First-principles data

AgCuAl2S4 [I-42m], at 15 GPa by DFT (r2SCAN) → effective mass of electrons 0.49 m_0
SnW2O8 [P-3m1] by rev-vdW-DF2 → effective mass of electrons 2.04 m_0
monoclinic FeNbO4 [P2/c], +1% biaxial strain in the (001) plane by DFT (r2SCAN) (remark: doubtful) → effective mass of electrons 3.56 m_0
borazine (BNH2) by r²SCAN+D3(BJ) → effective mass of electrons 1.74 m_0
Ca2TeF2 [P-3m1], -1.5% biaxial strain in the (11-20) plane by DFT (r2SCAN) → effective mass of electrons 0.56 m_0
Au2CdSiTe4 [I-42m] by hybrid DFT (HSE06) → effective mass of electrons 0.04 m_0
PbCd2SeTe2 [P3m1], at 0.5 GPa by DFT (r2SCAN) → effective mass of electrons 0.23 m_0
BeCdHgSe3 [P3m1], +1% biaxial strain in the (0001) plane by hybrid DFT (HSE06) → effective mass of electrons 0.11 m_0
C5H6N2O5 [P-1], +2.4% biaxial strain in the (001) plane by rVV10 (remark: doubtful) → effective mass of electrons 6.71 m_0
Tl3SeO4F [I4/mcm] by DFT (r2SCAN) → effective mass of electrons 0.52 m_0
Hg2NBr [P63/mmc] by hybrid DFT (HSE06) → effective mass of electrons 0.29 m_0
NaNbS2 [P-6m2], -1% biaxial strain in the (0001) plane by HLE17 → effective mass of electrons 0.69 m_0